Relaxed structures from a DFT study of these cases:
- a Si vacancy with added H near the interface of pseudomorphic Si0.5Ge0.5 on Si(001)
- a Si vacancy near the interface of pseudomorphic Si0.5Ge0.5 on Si(001)

They can include metastable forms and reference structures, such as a clean host or a free molecule. Learned potentials proposed many of the starting structures, and made any amorphous part.

A periodic cell (Ge60HSi179, charge +1), relaxed in r2SCAN:
240
Lattice="12.174 0 0 0 12.174 0 0 0 33.1968" pbc="T T T"
Ge 7.9 0.596 0.702
Si 11.58 1.817 0.687
Si 3.036 3.023 0.74
Si 6.665 4.266 0.682
Ge 10.337 5.47 0.68
Ge 1.826 6.67 0.726
Si 5.457 7.963 0.698
Ge 9.108 9.161 0.713
Ge 0.618 10.309 0.709
Si 4.259 11.572 0.735
Ge 0.02 0.021 2.12
Si 3.649 1.209 2.12
Ge 7.246 2.455 2.117
Ge 10.992 3.629 2.11
Si 2.411 4.818 2.121
Ge 6.071 6.111 2.063
Ge 9.782 7.318 2.139
Si 1.224 8.498 2.133
Si 4.889 9.764 2.105
Si 8.476 10.963 2.135
Si 1.861 0.615 3.521
Si 5.443 1.793 3.525
Ge 9.125 3.043 3.528
Si 0.624 4.259 3.528
Ge 4.229 5.477 3.508
Ge 7.898 6.73 3.535
Si 11.633 7.882 3.526
Ge 3.055 9.15 3.516
Si 6.68 10.364 3.518
Ge 10.315 11.558 3.515
Si 6.084 0.001 4.907
Ge 1.226 2.43 4.948
Ge 4.866 3.622 4.949
Si 0.025 6.068 4.895
Si 3.649 7.308 4.906
Si 7.288 8.565 4.902
Ge 10.994 9.705 4.913
Si 2.469 11.007 4.91
Ge 9.727 1.215 4.997
Ge 8.5 4.875 4.969
Si 7.855 0.619 6.333
Ge 1.848 6.663 6.315
Ge 5.479 7.905 6.293
Ge 9.126 9.092 6.328
Ge 0.649 10.423 6.337
Si 4.271 11.6 6.282
Si 11.58 1.819 6.379
Si 3.042 3.058 6.367
Si 6.693 4.22 6.358
Ge 10.398 5.479 6.352
Ge 3.668 1.221 7.746
Si 7.274 2.418 7.724
Si 11 3.631 7.73
Si 2.472 4.855 7.749
Ge 1.213 8.529 7.735
Ge 4.862 9.781 7.7
Ge 8.56 10.992 7.727
Si 0.018 0.044 7.788
Ge 6.093 6.054 7.752
Si 9.729 7.282 7.76
Si 5.495 1.868 9.148
Ge 9.143 3.017 9.085
Si 4.26 5.445 9.149
Si 7.932 6.695 9.125
Ge 6.711 10.37 9.15
Si 10.393 11.552 9.144
Si 1.834 0.628 9.161
Ge 0.641 4.245 9.159
Ge 11.541 7.909 9.178
Ge 3.047 9.156 9.174
Si 4.849 3.646 10.539
Ge 8.528 4.873 10.519
Si 2.422 11.004 10.53
Ge 6.125 0.066 10.574
Ge 9.759 1.185 10.557
Si 1.286 2.427 10.575
Si 0.053 6.088 10.559
Ge 3.682 7.269 10.572
Ge 7.329 8.501 10.562
Si 10.932 9.756 10.553
Ge 10.39 5.501 11.937
Ge 0.611 10.37 11.93
Ge 4.233 11.608 11.947
Si 7.953 0.623 12.006
Ge 11.633 1.809 11.973
Si 3.072 3.058 11.968
Ge 6.682 4.222 11.957
Si 1.851 6.64 11.96
Si 5.509 7.887 11.963
Si 9.142 9.185 11.956
Ge 1.249 8.488 13.325
Ge 4.909 9.732 13.332
Si 3.669 1.26 13.354
Si 7.351 2.425 13.379
Ge 10.987 3.669 13.395
Si 2.459 4.865 13.374
Ge 6.077 6.084 13.409
Ge 9.708 7.345 13.364
Si 8.581 10.985 13.351
Si 0.024 12.151 13.389
Si 10.388 11.565 14.74
Ge 1.871 0.61 14.764
Ge 5.497 1.829 14.778
Si 9.128 3.084 14.756
Si 0.658 4.281 14.759
Si 4.245 5.468 14.808
Si 7.921 6.67 14.793
Ge 11.581 7.943 14.78
Ge 3.095 9.08 14.793
Ge 6.754 10.383 14.762
Ge 9.769 1.246 16.119
Si 6.112 0 16.198
Ge 1.244 2.471 16.186
Si 4.882 3.672 16.176
Si 8.53 4.868 16.166
Ge 0.025 6.075 16.192
Si 3.678 7.274 16.218
Ge 7.334 8.508 16.193
Si 10.997 9.786 16.151
Ge 2.501 10.932 16.232
Si 7.94 0.641 17.509
Si 6.704 4.261 17.536
Si 9.213 9.143 17.519
Si 11.576 1.845 17.562
Si 3.095 3.054 17.569
Si 10.328 5.47 17.562
Si 1.865 6.697 17.588
Si 5.497 7.923 17.615
Si 0.616 10.357 17.57
Si 4.372 11.541 17.649
Si 8.646 11.009 18.814
Si 0.03 0.024 18.913
Si 3.678 1.214 18.926
Si 7.313 2.43 18.905
Si 10.947 3.658 18.923
Si 2.448 4.859 18.937
Si 6.088 6.069 18.921
Si 9.743 7.323 18.911
Si 1.211 8.522 18.919
Si 4.89 9.7 19.051
H 7.492 10.614 19.651
Si 1.846 0.609 20.28
Si 5.517 1.74 20.277
Si 9.11 3.081 20.275
Si 0.603 4.26 20.28
Si 4.272 5.443 20.293
Si 7.87 6.798 20.263
Si 11.559 7.914 20.287
Si 3.028 9.111 20.319
Si 10.383 11.605 20.266
Si 9.713 1.237 21.629
Si 1.201 2.428 21.636
Si 4.875 3.595 21.647
Si 8.486 4.929 21.629
Si 12.153 6.082 21.642
Si 7.137 8.638 21.6
Si 10.918 9.751 21.622
Si 3.618 7.263 21.66
Si 2.393 10.946 21.655
Si 6.044 12.058 21.667
Si 9.041 9.174 22.933
Si 7.893 0.561 22.967
Si 11.54 1.829 22.997
Si 3.028 3.027 22.996
Si 6.683 4.259 22.99
Si 10.316 5.491 22.992
Si 1.792 6.679 23.014
Si 5.425 7.914 23.01
Si 0.562 10.344 23.006
Si 4.221 11.534 23.019
Si 7.278 2.416 24.336
Si 9.681 7.328 24.32
Si 12.142 0.002 24.363
Si 3.628 1.215 24.368
Si 10.93 3.657 24.353
Si 2.413 4.855 24.363
Si 6.065 6.078 24.361
Si 1.185 8.519 24.361
Si 4.827 9.724 24.391
Si 8.502 10.954 24.372
Si 1.799 0.604 25.721
Si 5.463 1.816 25.713
Si 9.11 3.025 25.706
Si 0.582 4.258 25.718
Si 4.235 5.472 25.72
Si 7.889 6.697 25.712
Si 11.516 7.924 25.7
Si 3.002 9.122 25.737
Si 6.67 10.341 25.723
Si 10.328 11.563 25.731
Si 9.718 1.215 27.088
Si 1.195 2.437 27.081
Si 4.855 3.646 27.077
Si 8.498 4.859 27.067
Si 12.139 6.092 27.067
Si 3.623 7.296 27.084
Si 7.282 8.517 27.084
Si 10.933 9.737 27.088
Si 2.408 10.958 27.087
Si 6.068 12.169 27.082
Si 7.891 0.605 28.444
Si 11.55 1.823 28.445
Si 3.027 3.043 28.438
Si 6.68 4.253 28.44
Si 10.325 5.468 28.434
Si 1.794 6.697 28.439
Si 5.454 7.902 28.437
Si 9.106 9.127 28.447
Si 0.589 10.349 28.445
Si 4.24 11.564 28.44
Si 12.167 0.001 29.808
Si 3.635 1.217 29.801
Si 7.285 2.428 29.809
Si 10.944 3.65 29.805
Si 2.419 4.872 29.798
Si 6.065 6.079 29.8
Si 9.713 7.295 29.799
Si 1.202 8.527 29.804
Si 4.852 9.733 29.791
Si 8.504 10.958 29.808
Si 1.823 0.604 31.175
Si 5.453 1.827 31.171
Si 9.118 3.035 31.163
Si 0.606 4.251 31.162
Si 4.244 5.478 31.171
Si 7.886 6.691 31.163
Si 11.546 7.912 31.151
Si 3.036 9.13 31.163
Si 6.67 10.346 31.158
Si 10.34 11.57 31.158
Si 9.755 1.22 32.527
Si 1.226 2.433 32.539
Si 4.836 3.648 32.542
Si 8.477 4.854 32.512
Si 12.171 6.089 32.495
Si 3.659 7.317 32.528
Si 7.269 8.521 32.519
Si 10.945 9.742 32.505
Si 2.462 10.956 32.535
Si 6.047 12.164 32.521

A periodic cell (Ge60HSi179, charge +1), relaxed in r2SCAN:
240
Lattice="12.174 0 0 0 12.174 0 0 0 33.1968" pbc="T T T"
Ge 7.911 0.593 0.703
Si 11.591 1.816 0.687
Si 3.047 3.02 0.743
Si 6.678 4.263 0.683
Ge 10.347 5.47 0.678
Ge 1.834 6.669 0.726
Si 5.466 7.961 0.699
Ge 9.117 9.16 0.711
Ge 0.626 10.307 0.711
Si 4.268 11.569 0.738
Ge 0.024 0.02 2.121
Si 3.653 1.207 2.123
Ge 7.251 2.452 2.119
Ge 10.996 3.628 2.11
Si 2.414 4.817 2.121
Ge 6.075 6.108 2.063
Ge 9.785 7.317 2.138
Si 1.227 8.496 2.134
Si 4.892 9.761 2.107
Si 8.48 10.96 2.136
Si 1.861 0.618 3.523
Si 5.444 1.797 3.527
Ge 9.125 3.048 3.53
Si 0.624 4.263 3.528
Ge 4.228 5.481 3.508
Ge 7.897 6.735 3.534
Si 11.632 7.885 3.526
Ge 3.054 9.153 3.517
Si 6.68 10.367 3.519
Ge 10.316 11.562 3.516
Si 6.077 0.005 4.909
Ge 1.22 2.434 4.949
Si 0.018 6.071 4.895
Si 3.643 7.311 4.908
Si 7.282 8.569 4.904
Ge 10.989 9.709 4.913
Si 2.463 11.01 4.913
Ge 9.722 1.219 4.997
Ge 4.858 3.626 4.95
Ge 8.491 4.88 4.971
Si 7.846 0.629 6.334
Ge 1.838 6.671 6.317
Ge 5.467 7.915 6.295
Ge 9.117 9.103 6.327
Ge 0.639 10.431 6.339
Si 4.261 11.608 6.285
Si 11.571 1.828 6.379
Si 3.031 3.067 6.37
Si 6.679 4.233 6.361
Ge 10.387 5.489 6.352
Si 7.256 2.429 7.723
Si 10.984 3.641 7.73
Ge 1.196 8.536 7.739
Ge 4.845 9.79 7.705
Ge 8.544 11.001 7.727
Si 0.004 0.054 7.788
Ge 3.651 1.229 7.75
Si 2.455 4.864 7.752
Ge 6.072 6.066 7.758
Si 9.713 7.293 7.76
Ge 9.121 3.036 9.082
Si 7.913 6.713 9.124
Si 10.376 11.567 9.142
Si 1.812 0.64 9.167
Si 5.476 1.884 9.15
Ge 0.62 4.258 9.162
Si 4.233 5.464 9.157
Ge 11.52 7.921 9.182
Ge 3.025 9.17 9.18
Ge 6.692 10.387 9.15
Si 4.825 3.663 10.539
Ge 8.506 4.893 10.517
Si 2.394 11.017 10.538
Ge 6.1 0.081 10.575
Ge 9.729 1.202 10.55
Si 1.256 2.44 10.579
Si 0.026 6.098 10.566
Ge 3.645 7.287 10.587
Ge 7.304 8.517 10.563
Si 10.908 9.772 10.553
Ge 10.362 5.515 11.945
Ge 0.576 10.388 11.941
Ge 4.205 11.628 11.949
Si 7.927 0.643 12.006
Ge 11.59 1.828 11.972
Si 3.041 3.081 11.964
Ge 6.659 4.25 11.952
Si 1.806 6.666 11.98
Si 5.481 7.908 11.965
Si 9.117 9.207 11.955
Si 3.633 1.286 13.346
Ge 4.874 9.752 13.334
Si 7.324 2.453 13.367
Ge 10.948 3.678 13.408
Si 2.429 4.884 13.377
Ge 6.051 6.107 13.408
Ge 9.685 7.368 13.359
Ge 1.19 8.515 13.358
Si 8.545 11.003 13.353
Si 12.142 12.172 13.39
Ge 1.813 0.647 14.74
Ge 5.465 1.874 14.755
Si 9.085 3.094 14.775
Si 0.623 4.303 14.759
Si 4.216 5.497 14.805
Si 7.904 6.694 14.782
Ge 11.508 7.982 14.834
Ge 3.057 9.103 14.797
Ge 6.719 10.407 14.766
Si 10.335 11.575 14.768
Si 6.061 0.049 16.163
Ge 9.714 1.246 16.153
Ge 1.2 2.492 16.186
Si 4.854 3.703 16.17
Si 8.512 4.901 16.16
Ge 0.005 6.099 16.196
Si 3.661 7.302 16.22
Ge 7.31 8.523 16.183
Si 10.891 9.823 16.236
Ge 2.413 10.97 16.19
Si 6.681 4.32 17.521
Si 7.847 0.65 17.554
Si 11.533 1.851 17.576
Si 3.058 3.09 17.557
Si 10.317 5.491 17.561
Si 1.852 6.724 17.588
Si 5.487 7.964 17.611
Si 9.067 9.194 17.65
Si 0.565 10.372 17.586
Si 4.276 11.622 17.56
Si 12.111 0.015 18.93
Si 3.621 1.256 18.908
Si 7.28 2.498 18.889
Si 10.933 3.674 18.931
Si 2.441 4.891 18.935
Si 6.094 6.115 18.932
Si 9.749 7.33 18.93
Si 1.244 8.554 18.925
Si 4.906 9.845 18.911
Si 8.348 11.043 18.973
Si 5.468 1.851 20.248
Si 1.797 0.612 20.275
Si 9.117 3.028 20.279
Si 0.606 4.266 20.279
Si 4.273 5.483 20.288
Si 7.945 6.65 20.293
Si 11.592 7.914 20.291
Si 3.11 9.169 20.291
Si 10.257 11.55 20.295
H 6.957 9.529 20.886
Si 6.13 12.159 21.48
Si 9.741 1.217 21.648
Si 1.214 2.438 21.637
Si 0.009 6.083 21.648
Si 3.671 7.311 21.643
Si 10.944 9.73 21.637
Si 2.432 10.967 21.636
Si 4.873 3.659 21.651
Si 8.538 4.837 21.654
Si 7.35 8.389 21.74
Si 7.907 0.548 22.946
Si 4.328 11.524 22.913
Si 11.573 1.819 23.003
Si 3.05 3.028 22.993
Si 6.706 4.234 23.006
Si 10.362 5.461 23.009
Si 1.84 6.691 22.998
Si 5.481 7.857 23.044
Si 9.167 9.089 23.043
Si 0.606 10.343 22.993
Si 3.693 1.187 24.314
Si 7.3 2.388 24.336
Si 4.889 9.727 24.343
Si 10.966 3.637 24.367
Si 2.445 4.858 24.359
Si 6.091 6.041 24.395
Si 9.766 7.27 24.393
Si 1.221 8.515 24.355
Si 8.523 10.933 24.355
Si 0.004 12.164 24.357
Si 1.854 0.585 25.69
Si 5.487 1.796 25.71
Si 9.134 3.007 25.706
Si 0.621 4.249 25.722
Si 4.262 5.445 25.737
Si 7.925 6.668 25.736
Si 11.588 7.895 25.739
Si 3.055 9.126 25.705
Si 6.704 10.327 25.721
Si 10.351 11.553 25.718
Si 9.747 1.199 27.085
Si 1.242 2.416 27.064
Si 4.877 3.619 27.086
Si 8.526 4.833 27.081
Si 0.016 6.07 27.094
Si 3.657 7.294 27.071
Si 7.31 8.502 27.084
Si 10.96 9.727 27.083
Si 2.445 10.946 27.071
Si 6.094 12.152 27.08
Si 7.916 0.593 28.442
Si 11.586 1.811 28.431
Si 3.053 3.023 28.445
Si 6.702 4.233 28.447
Si 10.355 5.454 28.441
Si 1.84 6.689 28.448
Si 5.48 7.893 28.436
Si 9.133 9.118 28.445
Si 0.618 10.343 28.434
Si 4.266 11.551 28.439
Si 3.657 1.2 29.807
Si 7.306 2.411 29.814
Si 10.974 3.634 29.802
Si 2.451 4.86 29.803
Si 6.085 6.066 29.799
Si 9.735 7.285 29.798
Si 1.224 8.522 29.8
Si 4.872 9.721 29.792
Si 8.524 10.947 29.807
Si 0.019 12.166 29.802
Si 11.565 7.908 31.147
Si 1.841 0.596 31.178
Si 5.472 1.816 31.176
Si 9.141 3.025 31.16
Si 0.628 4.246 31.161
Si 4.268 5.468 31.177
Si 7.903 6.684 31.162
Si 3.052 9.125 31.163
Si 6.688 10.339 31.158
Si 10.361 11.564 31.153
Si 9.771 1.212 32.526
Si 1.241 2.428 32.54
Si 4.852 3.639 32.547
Si 8.493 4.846 32.509
Si 0.011 6.084 32.492
Si 3.671 7.31 32.528
Si 7.281 8.514 32.519
Si 10.958 9.737 32.502
Si 2.475 10.949 32.538
Si 6.06 12.155 32.524

A periodic cell (Ge60HSi179, charge +1), relaxed in r2SCAN:
240
Lattice="12.174 0 0 0 12.174 0 0 0 33.1968" pbc="T T T"
Ge 7.912 0.606 0.694
Si 11.592 1.829 0.678
Si 3.046 3.032 0.732
Si 6.673 4.277 0.676
Ge 10.347 5.482 0.672
Ge 1.835 6.681 0.719
Si 5.466 7.975 0.693
Ge 9.12 9.173 0.706
Ge 0.632 10.323 0.702
Si 4.27 11.582 0.727
Ge 0.027 0.03 2.114
Si 3.655 1.216 2.114
Ge 7.252 2.461 2.11
Ge 10.998 3.637 2.102
Si 2.416 4.825 2.114
Ge 6.075 6.118 2.058
Ge 9.787 7.326 2.133
Si 1.23 8.506 2.126
Si 4.894 9.771 2.099
Si 8.483 10.97 2.129
Si 1.867 0.615 3.516
Si 5.449 1.794 3.518
Ge 9.131 3.044 3.521
Si 0.63 4.26 3.521
Ge 4.233 5.477 3.503
Ge 7.903 6.731 3.528
Si 11.639 7.883 3.519
Ge 3.06 9.15 3.51
Si 6.686 10.364 3.512
Ge 10.323 11.559 3.508
Ge 1.228 2.428 4.942
Ge 4.867 3.619 4.944
Si 0.027 6.065 4.889
Si 3.649 7.305 4.903
Si 7.288 8.563 4.899
Ge 10.995 9.702 4.907
Si 2.469 11.002 4.906
Si 6.084 12.172 4.901
Ge 9.729 1.213 4.99
Ge 8.501 4.873 4.964
Si 7.857 0.61 6.326
Ge 10.399 5.47 6.347
Ge 1.848 6.653 6.312
Ge 5.478 7.896 6.29
Ge 9.127 9.083 6.322
Ge 0.648 10.41 6.333
Si 4.271 11.59 6.277
Si 11.583 1.81 6.372
Si 3.043 3.049 6.363
Si 6.693 4.213 6.353
Ge 3.663 1.208 7.742
Si 7.273 2.406 7.716
Si 10.999 3.618 7.724
Si 2.469 4.841 7.746
Ge 1.205 8.512 7.736
Ge 4.856 9.769 7.698
Ge 8.556 10.98 7.721
Si 0.014 0.03 7.781
Ge 6.087 6.043 7.751
Si 9.725 7.27 7.756
Si 5.493 1.849 9.14
Ge 9.141 2.999 9.078
Si 4.254 5.428 9.149
Si 7.929 6.678 9.121
Ge 6.707 10.353 9.143
Si 10.39 11.535 9.136
Si 1.827 0.606 9.157
Ge 0.639 4.224 9.157
Ge 11.533 7.884 9.182
Ge 3.039 9.138 9.174
Si 4.845 3.621 10.532
Ge 8.524 4.851 10.513
Si 10.924 9.737 10.549
Si 2.41 10.983 10.532
Ge 6.118 0.046 10.567
Ge 9.752 1.164 10.551
Si 1.276 2.4 10.571
Si 0.042 6.054 10.565
Ge 3.668 7.249 10.573
Ge 7.321 8.482 10.558
Ge 6.679 4.194 11.948
Ge 10.38 5.455 11.948
Ge 0.594 10.349 11.935
Ge 4.226 11.583 11.942
Si 7.946 0.596 12.001
Ge 11.619 1.781 11.974
Si 3.065 3.024 11.955
Si 1.836 6.616 11.964
Si 5.5 7.862 11.959
Si 9.136 9.161 11.951
Si 3.66 1.231 13.35
Ge 9.707 7.313 13.349
Ge 1.228 8.467 13.331
Ge 4.9 9.707 13.327
Si 8.568 10.956 13.349
Si 7.343 2.395 13.372
Ge 10.96 3.612 13.423
Si 2.447 4.823 13.355
Ge 6.07 6.051 13.394
Si 0.001 12.126 13.399
Ge 1.853 0.589 14.758
Ge 5.492 1.804 14.77
Si 9.096 3.01 14.797
Si 0.65 4.244 14.751
Si 4.231 5.422 14.781
Si 7.925 6.625 14.766
Ge 11.556 7.92 14.794
Ge 3.082 9.059 14.788
Ge 6.745 10.351 14.763
Si 10.358 11.531 14.764
Ge 9.705 1.153 16.204
Ge 1.221 2.438 16.189
Si 4.871 3.639 16.166
Si 8.528 4.832 16.156
Ge 0.033 6.043 16.176
Si 3.664 7.225 16.175
Ge 7.343 8.455 16.158
Si 10.964 9.761 16.178
Ge 2.474 10.913 16.223
Si 6.096 12.149 16.189
Si 6.704 4.221 17.519
Si 10.349 5.418 17.535
Si 5.497 7.849 17.542
Si 7.851 0.495 17.65
Si 11.549 1.802 17.577
Si 3.08 3.032 17.564
Si 1.869 6.681 17.575
Si 9.169 9.089 17.56
Si 0.593 10.336 17.578
Si 4.349 11.543 17.624
Si 3.655 1.206 18.936
Si 7.292 2.405 18.917
Si 10.952 3.628 18.925
Si 2.458 4.853 18.929
Si 6.112 6.035 18.901
Si 9.798 7.258 18.884
Si 1.259 8.519 18.912
Si 4.936 9.655 18.899
Si 12.136 12.153 18.928
Si 8.449 10.781 18.989
Si 7.945 6.693 20.229
Si 1.802 0.612 20.279
Si 5.449 1.898 20.297
Si 9.116 3.041 20.274
Si 0.611 4.26 20.272
Si 4.272 5.505 20.28
Si 11.598 7.908 20.275
Si 3.101 9.163 20.29
Si 10.279 11.535 20.294
H 6.375 11.177 20.85
Si 7.332 8.601 21.427
Si 9.719 1.219 21.639
Si 1.213 2.444 21.639
Si 8.528 4.878 21.632
Si 0.017 6.089 21.636
Si 3.661 7.327 21.634
Si 10.977 9.739 21.633
Si 2.446 10.983 21.639
Si 6.032 0.145 21.727
Si 4.857 3.706 21.659
Si 5.522 8.016 22.894
Si 9.095 9.178 22.921
Si 7.91 0.664 23.031
Si 11.555 1.84 22.99
Si 3.03 3.073 23.004
Si 6.698 4.306 22.996
Si 10.35 5.5 22.986
Si 1.834 6.717 22.997
Si 0.618 10.365 22.994
Si 4.226 11.624 23.04
Si 6.108 6.167 24.307
Si 9.714 7.34 24.314
Si 4.881 9.774 24.334
Si 8.51 10.977 24.34
Si 12.17 0.019 24.353
Si 3.628 1.267 24.387
Si 7.305 2.489 24.378
Si 10.954 3.673 24.352
Si 2.433 4.899 24.36
Si 1.221 8.543 24.352
Si 1.806 0.643 25.73
Si 5.475 1.863 25.723
Si 9.135 3.08 25.727
Si 0.603 4.292 25.715
Si 4.275 5.531 25.683
Si 7.914 6.735 25.703
Si 11.548 7.95 25.692
Si 3.053 9.153 25.7
Si 6.694 10.375 25.711
Si 10.34 11.583 25.706
Si 6.086 0.028 27.072
Si 9.736 1.238 27.074
Si 1.207 2.471 27.084
Si 4.878 3.7 27.063
Si 8.521 4.906 27.077
Si 12.158 6.122 27.064
Si 3.652 7.332 27.066
Si 7.303 8.55 27.074
Si 10.951 9.764 27.073
Si 2.439 10.981 27.063
Si 7.909 0.631 28.435
Si 11.562 1.85 28.44
Si 3.048 3.082 28.425
Si 6.698 4.287 28.438
Si 10.345 5.508 28.439
Si 1.82 6.726 28.424
Si 5.476 7.931 28.429
Si 9.126 9.155 28.439
Si 0.614 10.371 28.424
Si 4.26 11.589 28.429
Si 0.014 0.022 29.792
Si 3.654 1.246 29.785
Si 7.3 2.452 29.8
Si 10.954 3.674 29.799
Si 2.434 4.901 29.79
Si 6.08 6.107 29.797
Si 9.73 7.328 29.801
Si 1.218 8.551 29.791
Si 4.869 9.757 29.783
Si 8.52 10.983 29.8
Si 11.564 7.936 31.146
Si 10.36 11.589 31.147
Si 1.841 0.626 31.161
Si 5.468 1.846 31.162
Si 9.13 3.056 31.157
Si 0.619 4.272 31.152
Si 4.258 5.499 31.166
Si 7.9 6.714 31.16
Si 3.051 9.15 31.153
Si 6.686 10.366 31.15
Si 6.058 0.007 32.513
Si 9.768 1.236 32.517
Si 1.237 2.45 32.529
Si 4.846 3.664 32.535
Si 8.486 4.871 32.507
Si 0.007 6.106 32.487
Si 3.668 7.334 32.521
Si 7.28 8.54 32.515
Si 10.959 9.762 32.499
Si 2.475 10.975 32.524
